Calculated properties

At the r²SCAN level, sodium copper vanadium oxide (NaCuV2O6) (Immm) shows a ΔH_f of -2.14 eV atom⁻¹.
At the GGA-PBEsol level, sodium lanthanum manganese hydride (NaLaMnH7) (P-421m) shows a ΔH_f of -0.37 eV atom⁻¹.